Simulation summary

PET-OMAD-S (machine-learned potential) gives Hg3Sn3Se4Te2 (C2/m) (remark: without LO-TO splitting) a highest-frequency Γ mode without LO–TO splitting of 143 cm-1.